DFT results

AsGaMo₆ (Pm3̄), +2% biaxial strain in the (001) plane / GGA-PBE / strain energy per atom 15.74 meV/atom / mean biaxial stress (tension positive) 8.286 GPa
C₄Ta₃Zr (Pmmm) / PET-OMat-S (machine-learned potential) / Voigt–Reuss–Hill shear modulus 184.8 GPa / Young's modulus (Voigt–Reuss–Hill average) 456.3 GPa
Pt6GeSi2 (P31m), +2.25% biaxial strain in the (0001) plane / AM05 / calculated E_gap 0.0 eV
moschelite (HgI), at 1 GPa / GLLB-SC (remark: doubtful) / electron band mass 0.18 m_e